tetragonal YMg2Si2 (111) surface (No. 123)
functional: r2SCAN
surface energy γ: 0.94 J m⁻²

cubic BaLaAlGeO6 (211) surface (No. 216)
functional: r2SCAN
surface energy γ: 1.09 J m⁻²